Crystal	Symmetry	Case	Method	Remark	¹³⁹La Fermi contact hyperfine coupling [MHz]	Anisotropic ¹³⁹La hyperfine coupling constant b (A∥ = a + 2b) [MHz]
hexagonal La2O3	P-3m1	vacancy of O next to interstitial H, charge -3, spin 1, on the O site with 4 La at a mean 2.39 Å, about C3v symmetry, nucleus: La with 6 O at 2.41 to 2.87 Å, 3.71 Å from the atom with the most spin	PBEsol on HSE06 geometries	hardly checked against measurements for such a metal; not fully relaxed; the orbital term is left out, and may be large; the isotropic part lacks core polarization	-49.5	0.32